Calculated properties

1. monoclinic Li2Al2Se3Te (space group C2, #5): r²SCAN electron effective mass 0.37 electron masses
2. rhombohedral Na2SrSnCl6 (space group R3, #146): r²SCAN+rVV10 electron effective mass 1.27 electron masses
3. triclinic Mg4Cd2Te5Se (space group P1, #1): DFT-LDA electron effective mass 0.15 electron masses
4. CsLiCd3O4 (space group Cm): TASK electron effective mass 0.32 electron masses
5. rhombohedral HgZn3Se3Te (space group R3m, #160): HSE electron effective mass 0.09 electron masses
6. LaInSe2 (space group R3m): r²SCAN electron effective mass 1.06 electron masses
7. rhombohedral Mg6SeTe5 (space group R3, #146): GGA-PBEsol electron effective mass 0.18 electron masses
8. monoclinic ScGaAl2N4 (space group P2/m, #10): GGA-PBEsol electron effective mass 0.30 electron masses
9. rhombohedral Mg3ZnS4 (space group R-3m, #166): GGA-PBEsol electron effective mass 0.33 electron masses
10. rhombohedral InGaAl3N5 (space group R3m, #160): r²SCAN electron effective mass 0.27 electron masses
11. monoclinic Ca3MgPNI2 (space group Pm, #6): TM electron effective mass 0.50 electron masses
12. monoclinic Sc4N2O3 (space group C2/m, #12): GGA-PBEsol electron effective mass 1.16 electron masses